Q: What does PBEsol give for Ti₄ZnInO₂ in P-6m2 (+1.2% equibiaxial strain in (10-10))?
A: The softest optical mode frequency at q = 0 (negative if unstable) is 72.16 cm-1.

Task: estimate the PET-OMAD-S (machine-learned potential) result for Ta4Au in Fmmm (-2% biaxial strain in the (010) plane).
Answer: softest optical mode frequency at q = 0 (negative if unstable) 28.72 cm-1

Task: estimate the HSE06 result for Rh2PtNiAl4 in R-3m.
Answer: softest optical mode frequency at q = 0 (negative if unstable) 90.90 cm-1

Task: estimate the rVV10 result for BiSbAlS₄Cl in Cm (in the unit cell of BiSbAlS₄Br).
Answer: softest optical mode frequency at q = 0 (negative if unstable) 43.87 cm-1